crystal  space group  system  functional  remark  result
ZnInAlTe4  I-4  Ge-for-Al substitution, 1 out of 5  GGA-PBEsol  -  total spin moment ms of the cell 1 μ_B; maximum local spin moment 0.128 μ_B
CaCrO3  -  thin (001)-oriented layer, roughly 8 Å in thickness, outermost O sites occupied by S  r²SCAN  -  E_vac − EF 5.43 eV
In4P3Sb  R3m  -  DFT-LDA  doubtful: it includes the strain energy of another functional's geometry  formation energy per atom -0.14 eV atom⁻¹
alpha-Sr2VO4  I4/mmm  P substituting for O (next to 1 V), 1 in 20  HSE03  -  total spin moment ms of the cell 4 μ_B; maximum local spin moment 0.827 μ_B
PdAgZn2  Fm-3m  (110) surface, 4.3 Å film  HISS  doubtful: it includes the strain energy of another functional's geometry  γ_surf 1.00 J m-2
Pd13Ag3  Amm2  Li-for-Pd substitution (site 5 of 7), 1 out of 26  r²SCAN  -  unit cell dimension a 7.785 Å; b lattice parameter 7.907 Å; unit cell dimension c 7.936 Å; ⟨d⟩ from the doped site to its 12 NNs 2.754 Å; relative variation of the volume per atom -0.420 %
Sn2Ge3  C2/m  -  r²SCAN  doubtful: the average over energy may be far from the value at the Fermi level itself, and can even change the other way  DOS within ~0.4 eV of EF 0.078 states/eV per atom
VW2B2  P4/mbm  -  SG4  -  DOS within ~0.4 eV of EF 0.463 states/eV per atom
LiBaBi  P63/mmc  (11-20) slab, d_slab = 12.4 Å  PBEsol+D3(BJ)  -  electron affinity (EA) 2.99 eV
Sc4AsSe4  I4/m  (110) slab, d_slab = 6.0 Å  r²SCAN  -  average nearest-neighbor distance ⟨dNN⟩ 2.602 Å; film thickness measured between the outermost atomic centers 5.592 Å; minimum atomic pair distance r_min 2.568 Å
RbAg3Te2  P-3m1  neutral missing Ag atom, 36-atom supercell  GGA-PBEsol  -  total spin moment ms of the cell 1 μ_B; maximum local spin moment 0.244 μ_B
MgCu3Ga2  P63/mmc  (10-10) surface, 10.8 Å film  HISS  -  E_vac − EF 4.67 eV
MgY3Ir3Zn2  Amm2  (010) slab, d_slab = 12.2 Å  GGA-PBEsol  -  DOS within ~0.2 eV of EF 0.413 states/eV per atom
KICl2  R-3m  Se substituting for I, 1 in 7  HSE  -  total spin moment ms of the cell 1 μ_B; maximum local spin moment 0.560 μ_B
cubic perovskite BaNbO3  -  Al-for-Nb substitution, 1 out of 7  r²SCAN+SOC  doubtful: it includes the strain energy of another functional's geometry  substitutional energy -0.79 eV
RhPt2Al3  P4/mmm  (110) surface, 8.2 Å film  optB86b-vdW  -  DOS within ~0.2 eV of EF 0.359 states/eV per atom